Formula	Space group	System	Method	Remark	Result
CH3C(CH2)NCHC_ads → CH3C(CH)NCHC_ads + H_ads on silicon-terminated CoSi2(111)	-	-	harmonic transition-state theory on rev-vdW-DF2	this method missed its lab check on barriers	log10 of the forward rate coefficient in s⁻¹ at 200 °C 11.7; log10 of the forward rate coefficient in s⁻¹ at 300 °C 11.9; log10 of the forward rate coefficient in s⁻¹ at 400 °C 12.1; log₁₀(k_−1/s⁻¹), reverse step, per site with θ = 1 for each reacting adsorbate, T = 300 °C 7.6
gas-phase dissociation SiI(NMe2) → SiI + NMe2	-	-	ωB97M-V//ωB97X-D3(BJ)	not checked against measurements	bond dissociation energy D_0 3.96 eV
gaseous SbF2Br	-	name: bromodifluoroantimony	binary-encounter-Bethe (BEB) theory on Hartree-Fock orbitals with an ωB97M-V threshold	not checked against measurements	Maxwell-averaged electron ionisation rate coefficient ⟨σv⟩ at T_e = 2 eV 1.5e-16 m³/s; Maxwell-averaged electron ionisation rate coefficient ⟨σv⟩ at T_e = 3 eV 1.4e-15 m³/s; Maxwell-averaged electron ionisation rate coefficient ⟨σv⟩ at T_e = 5 eV 1e-14 m³/s; Maxwell-averaged electron ionisation rate coefficient ⟨σv⟩ at T_e = 10 eV 5.7e-14 m³/s
CH3C(CH3)C(CH3)CH3 adsorption on Ru/Si-terminated CsCl-type RuSi(110)	-	-	r²SCAN+rVV10//rev-vdW-DF2	the same calculation in rev-vdW-DF2 missed its lab check	adsorption energy E_ads (negative = bound) -0.89 eV; ΔE_form (ref. CH4(g) and H2(g)) 4.16 eV
a-Si3N4 with 4.3 NH2/nm² and 4.3 NH/nm²	-	reaction [C2H3O2]* + MoO2Cl2 → Cl* + [C2H3O2]MoO2Cl at a full inhibitor layer of acetic acid (bound by AcOH + NH2* → C2H3O2* + NH3; 4.3 per nm²), 10 Pa gas pressure, 1.16 nm² cell	transition-state theory on optB88-vdW//r²SCAN+rVV10	not checked against measurements; from a constrained structure, not a true saddle; its edge-sharing tetrahedra may be unusually reactive; one patch of a glass that a learned potential made; the slab has a lower form; with estimated vibrations	log k (base 10, k in s⁻¹) for the surface reaction from the adsorbed state at 400 °C -1.7
bare TiN(100)	-	reaction Hf(NMe2)4 → C8H23HfN4* + H* (by C-H scission, on the surface's metal atoms; Hf(NMe2)4 = tetrakis(dimethylamido)hafnium) at a full inhibitor layer of pyridine (bound by pyridine → C5H4N* + ½ H2; 4.5 per nm²), less one molecule per cell,, 1.78 nm² cell	r²SCAN+rVV10	not checked against measurements; a higher saddle may lie on the way	E_TS − E(separated reactants) 1.66 eV; transition-state energy difference between the inhibited and uninhibited surfaces (inhibited − uninhibited, each at its best site) 3.72 eV
(0001)-oriented hexagonal La2O3 with a hydroxylated surface carrying 10.0 OH sites per nm²	-	C atom (in C6H16HfN2; bonded to 3 H and C; one of 2 alike) of the adsorbed product of the step O-H* + O-Hf(NEtMe)3* → (O)2Hf(NEtMe)2* + HNEtMe (earlier: Hf(NEtMe)4 binds at O-H and loses NEtMe as HNEtMe), adsorption density 0.83 nm⁻²	r²SCAN on r²SCAN+rVV10 geometries	one of several forms of this termination; the surface is metastable, as it has a lower form; the product may have lower forms	Bader effective charge of carbon in the ground state 0.01 e; difference between the highest and lowest initial-state C 1s shifts of like atoms 0.19 eV
nitrogen–arsenic neutral-atom pair in isolation	-	ΔE = E_pair − ΣE_atom, lowest electronic state identified	scalar-relativistic MP2	not checked against measurements	interaction energy at a separation of 0.125 Å 10920.9 eV; interaction energy at a separation of 0.15 Å 7858.7 eV; interaction energy at a separation of 0.2 Å 4478.0 eV; interaction energy at a separation of 0.25 Å 2833.4 eV; interaction energy at a separation of 0.3 Å 1931.5 eV; interaction energy at a separation of 0.35 Å 1325.8 eV
bare Pt(111)	-	dicarbonyl(cyclopentadienyl)(ethyl)ruthenium adsorbed, 1.07 nm² cell	optB88-vdW//r²SCAN+rVV10	not checked against measurements; its electronic state is in doubt	molecular adsorption energy (negative if bound) -2.18 eV
aqueous species FeCl3(OH)⁻	-	tetrahedral, sextet	ωB97M-V/SMD//B3LYP-D4 with 12 explicit outer waters	-	total intrinsic atomic orbital (IAO) charge on the outer waters -0.16 e
monoclinic hafnium dioxide	-	Al_Hf-H_i complex, spin-polarized, total moment 1 μB at charge state -1 and 0 μB at charge state -2, not the lowest-energy structure but a metastable one at charge state -1	HISS	one charge is never the lowest (negative U); it has rearranged away from the named sites; one vibration describes it poorly; such barriers missed their lab check, and real ones can be far lower	classical activation energy for electron capture at charge -1, from the CC diagram 0.24 eV; Marcus barrier for electron capture in charge state -1 0.20 eV
amorphous SiO2 with 4.1×10¹⁴ OH/cm²	-	(cyclopentadienyl)tris(dimethylamido)hafnium adsorbed on a full inhibitor layer of acetic acid (bound by AcOH + OH* → C2H3O2* + H2O; 3.4 per nm²), 10 Pa gas pressure, 1.45 nm² cell	transition-state theory on r²SCAN+rVV10	not checked against measurements; one patch of a glass that a learned potential made; the slab has a lower form; with estimated vibrations	log₁₀ of the equilibrium fractional surface coverage of the undissociated molecule at 250 °C, reactions excluded -8.5
PF3 adsorbed on Ru(0001)	-	-	optB88-vdW//rev-vdW-DF2	the same calculation in rev-vdW-DF2 missed its lab check on binding energies	free energy of adsorption with harmonic vibrational contributions at 200 °C and 10 Pa -0.53 eV; free energy of adsorption with harmonic vibrational contributions at 300 °C and 10 Pa -0.28 eV; free energy of adsorption with harmonic vibrational contributions at 400 °C and 10 Pa -0.03 eV
reaction cyclo[CCHCHCHCH]* → cyclo[CCHCCHCH]* + H* on N-terminated ε-TaN(10-11)	-	-	rev-vdW-DF2	not checked against measurements	energy change of the surface reaction, each species adsorbed on its own 0.22 eV
scandium trialuminide	Pm-3m, no. 221	free-standing (100) slab, 0.61 nm thick,, conduction along [011] at 300 K, ordered array of 6 oxygen adatoms per nm² on the upper face of 3 atomic layers ending in aluminum on both sides	RPBE on rescaled r²SCAN geometries	not checked against measurements	width-normalised Sharvin conductance G_Sh/W 3.81 G₀/nm; area-normalized ballistic conductance 0.475 ×10¹⁵ S/m²; specific ballistic conductance (G/A) divided by its bulk value 0.847; fraction of bulk conductivity at the same constant scattering time 0.708; ballistic conductance ratio G/G_clean (same crystallographic direction) 0.665
metallic rhodium	Fm-3m, no. 225	free-standing (110) slab, 0.67 nm thick,, thickness: 5 atomic layers, top-side adsorbate: ordered F at 9.8 atoms/nm², temperature: 300 K, transport direction: [1-10], partitioning: atomic-sphere projection	r2SCAN	magnetic here, unlike the bulk, perhaps spuriously; functionals differ widely on its moments	fraction of the ballistic conductance carried by the adsorbed F atoms 2.3 %; proportion of the total ballistic conductance G_bal in atomic plane 1, counting from the top 20.8 %; proportion of the total ballistic conductance G_bal in atomic plane 2, counting from the top 24.5 %; proportion of the total ballistic conductance G_bal in atomic plane 3, counting from the top 16.8 %; proportion of the total ballistic conductance G_bal in atomic plane 4, counting from the top 18.6 %; proportion of the total ballistic conductance G_bal in atomic plane 5, counting from the top 17.0 %